First-principles data

When the hexagonal chromium aluminum carbide (0001)/rhombohedral NaScO₂ (101̄4) interface, fit 2 is calculated with r2SCAN+rVV10 (remark: this method failed a lab check: work of separation), the work of separation (WoS) is 1.14 J m⁻².
We ran r2SCAN+rVV10 on Sn(100) on HfO2(−111) (baddeleyite structure) (remark: this method failed a lab check: a work of adhesion's change between two substrates) and found that its interfacial cleavage energy is 0.620 J m⁻², its work of adhesion Wad (at most 2γ_metal) is 0.620 J m⁻² and its Young contact angle θY is 87.5 degrees.
We ran r2SCAN+rVV10 on the cubic ruthenium aluminide (100)/cubic cesium lead chloride (100) interface, fit 3 and found that its minimum interfacial distance is 2.39 Å and its dipole potential step across the interface is 0.0814 eV.
When an orthorhombic cobalt monoboride (110) contact to B1 magnesium oxide (100) is calculated with r2SCAN+rVV10 with HSE06 band edges (remark: this method failed a lab check: a barrier's change between two metals on one substrate), the n-type SBH is 4.07 eV and the p-type SBH is 2.62 eV.